When InLaBr4 in I4_1/amd (start: r²SCAN) is calculated with G0W0 from r²SCAN, the min. E_g^dir (G0W0, r2SCAN start) is 4.44 eV and the direct QP gap minus fundamental QP gap (G_0W_0 from r2SCAN) is 0.31 eV.